DFT results

At the derived from HSE06, and from the study of self-trapping (r2SCAN, with the carrier's self-interaction removed), with any spin-orbit correction level, Na<sub>4</sub>CuCl<sub>5</sub> (sodium copper chloride) (space group C2/m) shows a calculated band gap, with any spin-orbit shift, less the depth of the self-trapped hole's level of 2.33 eV.

At the r2SCAN+rVV10 level, CsRb<sub>2</sub>K(TeO<sub>3</sub>)<sub>2</sub> (space group P-3) shows a formation energy of -1.66 eV per atom.

According to r2SCAN, MoGaGe (molybdenum gallium germanide) (space group P3<sub>2</sub>12) has a density of 8.78 g/cm³, an energy above competing phases of 20 meV/atom, a cohesive energy of 4.26 eV/atom and a states at Fermi level of 0.62 per eV per atom.

According to HSE06, InAlO<sub>3</sub> (indium aluminum oxide) (space group C2/m) (remark: or more) has a least vertical distance from the electrons' band to the next, near its edge, in HSE06 of 3 eV.

At the r2SCAN level, Y<sub>3</sub>GaO<sub>6</sub> (yttrium gallium oxide) (space group Cmc2<sub>1</sub>) shows a density of 5.42 g/cm³, an energy above competing phases of 1 meV/atom and a cohesive energy of 6.67 eV/atom.

At the r2SCAN level, H in an interstitial position in antifluorite Mg<sub>2</sub>Ge (remark: may include the filling of a band) shows a binding energy of one added H atom of -1.38 eV.

At the r2SCAN level, Ti2W2Pt2C3 (space group P-3m1) shows a calculated band gap of 0.00 eV.

At the r2SCAN level, CuAmO<sub>2</sub> (copper americium oxide) (space group R-3m) shows a magnetic moment of 0.00 μB per atom.